## Nb$_{2}$NiRu (space group Pmma), 2:2 superlattice
r2SCAN meta-GGA results
average distance from Ni to its 14 nearest neighbors: 2.869 Å

## Ca2Rh2SiGeN2 (space group P21/m), 2 + 2 superlattice
HSE06 hybrid DFT results
calculated band gap: 0.0 eV

## ordered Sc$_{3}$Hf$_{0.5}$Zr$_{0.5}$ (space group Pm), 1:1 superlattice
r2SCAN meta-GGA results
average distance from Zr to its 12 nearest neighbors: 3.230 Å
average distance from Hf to its 12 nearest neighbors: 3.217 Å

## CoPtCu (space group C2/m)
BEEF-vdW results
remark: doubtful: it includes the strain energy of another functional's geometry
formation enthalpy: 0.0 eV atom⁻¹

## Zr$_{3}$Ru$_{2}$Ir (space group P4/mmm)
HSE06 hybrid DFT results
calculated band gap: 0.0 eV

## CaMgSbI, sheet
r2SCAN meta-GGA results
IP: 5.4 eV

## KRbGd2Se2S2 (space group P2/m), 1 + 1 superlattice
MACE-MPA-0 (machine-learned potential) results
volume per atom: 30 Å3/atom

## CaMgPN3 (space group Cm), 1 + 1 superlattice
HSE06 hybrid DFT results
onset of the high-absorption region (α ≥ 10/μm): 5.283 eV
reflectivity R(λ = 589 nm): 11.90 %
refractive index at a wavelength of 589 nm: 2.053
optical extinction coefficient at a wavelength of 589 nm: 0.000
refractive index at a wavelength of 193 nm: 2.634
optical extinction coefficient at a wavelength of 193 nm: 0.641

## MnRuAs4 (space group P2/m)
MS-PBEl results
density of electronic states g(E) within roughly 0.4 eV on either side of the Fermi level: 0.300 states/eV per atom
spin polarization P close to the Fermi level: -45.75 %
maximum spin magnetic moment on a single atom: 2.485 μB

## Gd$_{2}$B$_{3}$C$_{2}$ (space group Cmmm)
PBEsol+SOC results
net magnetization: 2.0 μ_B/atom

## A15 Nb3Ge (space group Pm-3n)
HSE06 hybrid DFT results
formation enthalpy: -0.4 eV atom⁻¹

## ScTiGe (space group P4/nmm)
GGA-PBEsol results
density of electronic states g(E) within roughly 0.4 eV on either side of the Fermi level: 0.893 states/eV per atom

## A-type Y$_{2}$O$_{3}$
BLYP results
bulk modulus B: 130 GPa
observed: Y2O3 (cubic, Ia-3): bulk modulus = 150 GPa

## TaFe2Ni2Zn (space group Imm2), 1 + 1 superlattice
DFT-LDA results
remark: doubtful
Voigt–Reuss–Hill shear modulus: 101.0 GPa
E$_{Hill}$: 268.1 GPa
maximum zone-centre vibrational frequency of the computational cell: 438.8 cm-1
polycrystalline Poisson's ratio ν (Hill average): 0.327
longitudinal sound velocity v$_{l}$ (polycrystalline): 5.855 km/s
transverse wave speed c$_{T}$ in a polycrystalline solid: 2.970 km/s

## La$_{4}$MgAgPb$_{2}$ (space group P4/mmm), 3:3 superlattice
GGA-PBEsol results
calculated band gap: 0.0 eV

## ordered Ba$_{0.5}$Ca$_{0.5}$ZnBiH (space group Pm), 1:1 superlattice
PET-OMAD-S+D3(BJ) (machine-learned potential) results
volume per atom: 21 Å3/atom

## TiVB$_{2}$ (space group C2/m), 4:4 superlattice
GGA-PBEsol results
volume per atom: 10 Å3/atom

## Ta$_{2}$S (space group P4/nmm)
rVV10 results
formation enthalpy: -0.6 eV atom⁻¹

## CoMoAs$_{2}$ (space group P6$_{3}$/mmc)
MACE-MPA-0 (machine-learned potential) results
bulk modulus B: 180 GPa

## Hf$_{2}$Al$_{3}$ (space group Fdd2)
BEEF-vdW results
density of electronic states g(E) within roughly 0.4 eV on either side of the Fermi level: 0.525 states/eV per atom

## Hf2Ta2WRu (space group P4/mmm), 1 + 1 superlattice
PBEsol+DMFT results
largest persistent d-electron local moment in the paramagnet: 0.040 μB
max. d-shell μ$_{inst}$: 1.459 μB
ratio of the quasiparticle effective mass to the band mass: 1.011

## LaPt4 (space group I4/mmm)
LAK results
calculated band gap: 0.0 eV

## ZrTiTe2 (space group P-6m2), 1 + 1 superlattice
r2SCAN meta-GGA results
reflectivity R(λ = 589 nm): 45.70 %
refractive index at a wavelength of 589 nm: 3.347
optical extinction coefficient at a wavelength of 589 nm: 2.400
refractive index at a wavelength of 193 nm: 1.928
optical extinction coefficient at a wavelength of 193 nm: 2.232

## UNi$_{4}$Sn (space group F$\bar{4}$3m)
GGA-PBEsol results
formation enthalpy: -0.2 eV atom⁻¹